Simulation summary

Zn5In2O8 (#119) | HSE06 hybrid DFT | calculated band gap: 1.77 eV; vs experiment: Zn5In2O8 (R-3m): optical gap 3.12 eV (film, optical absorption)
Cd2Al2O4Se (P-3m1) | HSE06+D3(BJ) | density of states within about 0.2 eV of the Fermi level: 0.042 states/eV per atom
TaPt6Sb (#123) | HSE06 hybrid DFT | calculated band gap: 0.00 eV
VNiBi (#194) | SevenNet-0 (machine-learned potential) (remark: not the ground state) | shear modulus (Hill average): 14.78 GPa | Young's modulus (Hill average): 42.41 GPa | highest zone-centre vibration of the computed cell: 198.3 cm⁻¹ | Poisson's ratio (Hill average): 0.434 | longitudinal speed of sound in a polycrystal: 3.458 km/s | transverse speed of sound in a polycrystal: 1.177 km/s